DFT results

formula & symmetry & system & method & remark & ionization potential [eV] & measured \\
\hline
HoCrO$_3$ (holmium chromite) & Pnma & (121) surface plane & r²SCAN & 4f levels left out & 4.99 & - \\
zinc blende gallium antimonide(110) surface & F$\bar{4}$3m & - & r²SCAN & - & 4.68 & ionisation energy 4.76 eV (single crystal, (110) face, photoelectric threshold) \\
Cs$_4$P$_2$Se$_9$(010) surface & C2/c & - & r²SCAN+rVV10 & - & 4.41 & - \\
Cd$_3$ZnO$_4$(021) surface & Cmmm & - & r²SCAN & - & 4.81 & - \\
Sr$_4$Mn$_3$O$_{10}$(010) surface & Cmce & - & r²SCAN+U & - & 4.32 & - \\
BiTaO$_4$ (bismuth tantalate) & Pbcn & (110) surface plane & r²SCAN+rVV10 & - & 5.98 & - \\
CuCdGaS$_3$(010) surface & Cm & - & r²SCAN & - & 5.36 & - \\
Ba2CaAs2 & Ibam & (010) surface & r²SCAN+rVV10 & - & 3.21 & - \\
Y6WO12 & R-3 & (0001) surface & r²SCAN+rVV10 & - & 6.18 & - \\
E-type gadolinium pyrosilicate(100) surface & Pnma & - & r²SCAN & - & 7.39 & - \\
CaZnF4 & I41/a & (001) surface & r²SCAN & - & 8.61 & - \\
CdMoN$_2$(0001) surface & P6$_3$/mmc & - & r²SCAN & - & 4.62 & - \\
RbTlHfSe$_3$(001) surface & P2$_1$/m & - & r²SCAN+rVV10 & - & 4.86 & - \\
CuCd2GaTe4 & I-42m & (102) surface & r²SCAN+rVV10 & - & 5.03 & - \\
Ge$_2$As$_2$Te$_5$(0001) surface & P$\bar{3}$m1 & - & r²SCAN+D4 & - & 4.83 & - \\
Bi$_3$SbS$_6$(10$\bar{2}$) surface & P2$_1$/m & - & r²SCAN+rVV10 & - & 5.47 & - \\
Sn$_2$As$_2$Te$_5$(0001) surface & P$\bar{3}$m1 & - & r²SCAN+rVV10 & - & 4.96 & - \\
wurtzite-derived beryllium silicon nitride(120) surface & - & - & r²SCAN+rVV10 & - & 5.77 & - \\
calciotantite (CaTa$_4$O$_{11}$) & - & (11$\bar{2}$0) surface plane & r²SCAN & - & 7.40 & - \\
arsenopyrite-type RuSbS(010) surface & - & - & r²SCAN+rVV10 & - & 4.89 & - \\
BeGeN$_2$(120) surface & Pna2$_1$ & - & r²SCAN & - & 5.49 & - \\
K$_2$SnBi(10$\bar{1}$) surface & P2$_1$/m & - & r²SCAN & - & 1.68 & - \\
LiMnTiO$_4$(001) surface & P4$_3$22 & - & r²SCAN & - & 5.21 & - \\
KY(SeO$_3$)$_2$(101) surface & Pnma & - & r²SCAN & - & 5.50 & - \\